Computed values

[vdW-DF2] Cs₂NiCl₅(100) surface (space group I4mm, No. 107), 18.0 Å thin film: net magnetic moment μ = 0.12 μB/atom
[DFT-r2SCAN] In3Al2PSb4 (space group R3m), (11-20) surface, 8.8 Å film: IP = 5.07 eV
[DFT-r2SCAN] Nb₅Se₄ (space group I4/m, No. 87), La dopant on a Nb site (7-fold site), 1 out of 15: lattice parameter a = 10.05 angstrom, cell parameter along the c axis = 3.540 angstrom, average distance from the dopant site to its 7 nearest neighbors = 2.897 angstrom, relative variation of the volume per atom = 4.769 %
[vdW-DF-C09] SrLa₃MgIn₃ (space group R3m, No. 160): density of states within about 0.4 eV of the Fermi energy = 0.777 states/eV per atom
[DFT-PBEsol] SnPSe₃ (space group P2₁/c, No. 14), Si dopant on a Sn site, 1 out of 8: energy of substitution = 1.28 eV
[optPBE-vdW] InNiBi(110) surface (space group F4̄3m, No. 216), 11.2 Å thin film: density of states within about 0.2 eV of the Fermi energy = 0.516 states/eV per atom
[DFT-PBEsol] NbMo2Se4Te2, neutral Te vacancy in a sheet, 27-atom cell (remark: doubtful): workfunction = 5.17 eV
[DFT-r2SCAN] cubic antiperovskite Fe₃ZnC, neutral Fe monovacancy, relative to the pure elements, supercell of 35 atoms: energy of formation = 0.90 eV
[DFT-HSE06] Ag₂CdSiS₄ (space group Pmn2₁, No. 31), Sb dopant on a Cd site, 1 out of 4: lattice parameter a = 7.986 angstrom, cell length b = 6.920 angstrom, cell parameter along the c axis = 6.623 angstrom, average distance from the dopant site to its 4 nearest neighbors = 2.803 angstrom, relative variation of the volume per atom = 1.579 %
[DFT-PBEsol] Zr₃Co₂Cu (space group P4/mmm, No. 123): ΔE_f = -0.23 eV/atom
[DFT-r2SCAN] LaPdGaAl(112̄0) surface (space group R3m, No. 160), 4.2 Å thin film: average nearest-neighbor distance = 2.702 angstrom, film thickness measured between the outermost atomic centers = 2.417 angstrom, shortest interatomic distance d_min = 2.526 angstrom
[MACE-MPA-0 (machine-learned potential)] YCoSb2 (space group P4/nmm): B_0 = 77 GPa